r2SCAN meta-GGA run on B2 Ta3 (P4/mbm) finished: shear modulus = 200 GPa, Young's modulus = 482 GPa
r2SCAN meta-GGA run on Mg3Al4C4S (P63/mmc) finished: shear modulus = 86 GPa, Young's modulus = 211 GPa
r2SCAN meta-GGA run on Ge1 Si4 Sr1 (P-3m1) finished: shear modulus = 51 GPa, Young's modulus = 124 GPa
r2SCAN meta-GGA run on C7 Nb3 Ta10 Ti1 (P3) finished: shear modulus = 145 GPa, Young's modulus = 367 GPa
r2SCAN+rVV10 run on Bi28 K4 Sn11 Sr28 (P-4) finished: shear modulus = 12 GPa, Young's modulus = 32 GPa
r2SCAN meta-GGA run on LuW3C (P4/mmm) finished: shear modulus = 122 GPa, Young's modulus = 314 GPa
r2SCAN meta-GGA run on Fe1 Ru1 Si1 Ti1 (F-43m) finished: shear modulus = 148 GPa, Young's modulus = 373 GPa
r2SCAN+rVV10 run on As2 S1 Se2 (R-3m) finished: shear modulus = 27 GPa, Young's modulus = 66 GPa
r2SCAN+rVV10 run on Ba1 Ge1 Rb2 Te4 (P1) finished: shear modulus = 9 GPa, Young's modulus = 23 GPa
r2SCAN meta-GGA run on F3 Mg2 Nb1 O2 (P2/m) finished: shear modulus = 83 GPa, Young's modulus = 204 GPa
r2SCAN meta-GGA run on Ge2 O5 Sr1 (Pbam) finished: shear modulus = 82 GPa, Young's modulus = 210 GPa
r2SCAN meta-GGA run on Ga2 Li4 Zn1 (R-3m) finished: shear modulus = 36 GPa, Young's modulus = 84 GPa